Calculated properties

| crystal | symmetry | theory | remark | cell volume per atom [Å^3/atom] |
|---|---|---|---|---|
| MgAuAg3 | Cmcm | EAM (force field) | doubtful: it relaxed to a cell whose proportions differ from the given one's by over 8% | 17.8 |
| Fe2Ni5 | R-3m | r2SCAN | - | 10.9 |